Computed values

According to r²SCAN+rVV10, the reaction N2H4 → NHNH2* + H* (dissociative adsorption) on clean a-InGaZnO₄ slab (cell area 1.16 nm²) (remark: one patch of a glass that a learned potential made) has a saddle-point distance R(H···O) of the bond formed in the reaction of 1.17 Å, a saddle-point distance R(N···In) of the bond formed in the reaction of 2.38 Å, a TS bond length of the scissile H-N bond of 1.36 Å and a saddle-point imaginary-mode frequency (lower bound) of 907 cm⁻¹.
At the r²SCAN+rVV10//rev-vdW-DF2 level, AlH(CH₃)Cl(a) → AlHCl(a) + CH₃(a), RuAl(110), Al/Ru termination (remark: this method puts whole depositions too far uphill; the slab's lower magnetic state isn't used) shows an energy change of the surface reaction, each species adsorbed on its own of -0.23 eV.